{"formula": "AgSe₂Tl(11-20) slab", "sg": "R3m", "case": "4.3 Å slab", "xc": "PET-OMat-S (machine-learned potential)", "surface energy [J/m²]": 0.1}
{"formula": "gold (Au)", "case": "(111) surface plane, 18.8 Å slab", "xc": "r²SCAN", "remark": "doubtful: it includes the strain energy of another functional's geometry", "surface energy [J/m²]": 0.8, "measured": "Au (Fm-3m): mean surface energy 1.4 J/m² (solid-vapor)"}
{"formula": "CuSn4", "sg": "Ccce", "case": "(110) surface, 11.4 Å film", "xc": "AM05", "remark": "doubtful: it includes the strain energy of another functional's geometry", "surface energy [J/m²]": 0.6}
{"formula": "AsNb₂P(010) slab", "sg": "Imm2", "case": "6.9 Å slab", "xc": "GGA-PBEsol", "remark": "doubtful: it includes the strain energy of another functional's geometry", "surface energy [J/m²]": 2.7}
{"formula": "Cu2Sb-type MnAlGe", "sg": "P4/nmm", "case": "(001) surface, 5.8 Å film", "xc": "MACE-MPA-0 (machine-learned potential)", "surface energy [J/m²]": 1.4}
{"formula": "CdTe₂Zn(010) slab", "sg": "Cm", "case": "6.6 Å slab", "xc": "GGA-PBE", "remark": "doubtful: it includes the strain energy of another functional's geometry", "surface energy [J/m²]": 0.2}
{"formula": "NiSi₂Ti(100) slab", "sg": "Pmn2₁", "case": "7.6 Å slab", "xc": "r2SCAN+rVV10", "remark": "doubtful: it includes the strain energy of another functional's geometry", "surface energy [J/m²]": 1.7}
{"formula": "ZnSiN2", "sg": "P3m1", "case": "(11-20) surface, 9.1 Å film", "xc": "GGA-PBEsol", "surface energy [J/m²]": 1.1}
{"formula": "α-vanadia(010) slab", "sg": "Pmmn", "case": "17.3 Å slab", "xc": "PBE+U", "remark": "doubtful: it includes the strain energy of another functional's geometry", "surface energy [J/m²]": 0.6}
{"formula": "monoclinic cupric fluoride(010) slab", "case": "4.6 Å slab", "xc": "GGA-PBEsol", "surface energy [J/m²]": 0.5}
{"formula": "high-temperature clinoenstatite (magnesium metasilicate)", "case": "(001) surface plane, 7.4 Å slab", "xc": "PBE+D3", "remark": "doubtful: it includes the strain energy of another functional's geometry", "surface energy [J/m²]": 1.5}
{"formula": "C11b tungsten disilicide(110) slab", "case": "4.6 Å slab", "xc": "GGA-PBEsol", "surface energy [J/m²]": 2.5}
{"formula": "AsGaIn₂Sb₂(010) slab", "sg": "Imm2", "case": "6.7 Å slab", "xc": "PBE+D3", "surface energy [J/m²]": 0.6}
{"formula": "Mg₄Se₃Te(010) slab", "sg": "Cm", "case": "6.4 Å slab", "xc": "LDA", "remark": "doubtful: it includes the strain energy of another functional's geometry", "surface energy [J/m²]": 0.6}
{"formula": "B2 cobalt aluminide(110) slab", "sg": "Pm-3m", "case": "10.0 Å slab", "xc": "GGA-PBEsol", "surface energy [J/m²]": 2.4}
{"formula": "CoNiPd(110) slab", "sg": "I4mm", "case": "3.7 Å slab", "xc": "MACE-MPA-0 (machine-learned potential)", "surface energy [J/m²]": 1.8}
{"formula": "cadmium metaarsenate (CdAs₂O₆)", "sg": "P-31m", "case": "(11-20) surface plane, 7.3 Å slab", "xc": "GGA-PBEsol", "surface energy [J/m²]": 1.2}
{"formula": "FeB-type zirconium monosilicide(100) slab", "case": "10.4 Å slab", "xc": "GGA-PBE", "remark": "doubtful: it includes the strain energy of another functional's geometry", "surface energy [J/m²]": 2.4}
{"formula": "PbRuO4", "sg": "P-421m", "case": "(100) surface, 4.7 Å film", "xc": "LDA", "remark": "doubtful: it includes the strain energy of another functional's geometry", "surface energy [J/m²]": 0.8}
{"formula": "AlAsGaN(11-20) slab", "sg": "P3m1", "case": "5.3 Å slab", "xc": "LDA", "surface energy [J/m²]": 0.6}
{"formula": "D03-ordered CoFe₃(110) slab", "case": "4.0 Å slab", "xc": "r2SCAN+rVV10", "remark": "doubtful: it includes the strain energy of another functional's geometry", "surface energy [J/m²]": 2.8}
{"formula": "GePt₂Si(100) slab", "sg": "Pmma", "case": "4.9 Å slab", "xc": "vdW-DF", "remark": "doubtful: it includes the strain energy of another functional's geometry", "surface energy [J/m²]": 0.5}
{"formula": "zinc-blende BeS", "sg": "F-43m", "case": "(110) surface, 15.5 Å film", "xc": "PET-MAD-S 1.6+D3(BJ) (machine-learned potential)", "surface energy [J/m²]": 0.9}
{"formula": "Hg₂S₅Zn₃(11-20) slab", "sg": "R3m", "case": "3.9 Å slab", "xc": "rev-vdW-DF2", "remark": "doubtful: it includes the strain energy of another functional's geometry", "surface energy [J/m²]": 0.4}
{"formula": "InGaAs2", "sg": "Cm", "case": "(010) surface, 10.5 Å film", "xc": "GGA-PBE", "surface energy [J/m²]": 0.5}
{"formula": "cubic Ag2O", "sg": "Pn-3m", "case": "(111) surface, 5.4 Å film", "xc": "revPBE", "surface energy [J/m²]": 0.5}
{"formula": "CeCu₂GeSi(100) slab", "sg": "I4mm", "case": "4.1 Å slab", "xc": "PBE+D3", "remark": "doubtful: it includes the strain energy of another functional's geometry", "surface energy [J/m²]": 1.8}
{"formula": "chalcopyrite AGS(110) slab", "case": "10.2 Å slab", "xc": "r²SCAN", "remark": "doubtful: it includes the strain energy of another functional's geometry", "surface energy [J/m²]": 0.5}
{"formula": "Ag2CuAl2", "sg": "Immm", "case": "(001) surface, 6.8 Å film", "xc": "PW91", "remark": "doubtful: it includes the strain energy of another functional's geometry", "surface energy [J/m²]": 1.1}
{"formula": "Ga₃Os(001) slab", "sg": "P4₂/mnm", "case": "6.7 Å slab", "xc": "GGA-PBEsol", "surface energy [J/m²]": 2.1}
{"formula": "epsilon-Au₃In(100) slab", "case": "9.4 Å slab", "xc": "PBE+D3(BJ)", "remark": "doubtful: it includes the strain energy of another functional's geometry", "surface energy [J/m²]": 1.4}
{"formula": "Bi₂Ca₂OSr₂(100) slab", "sg": "Imm2", "case": "9.6 Å slab", "xc": "r²SCAN", "surface energy [J/m²]": 0.7}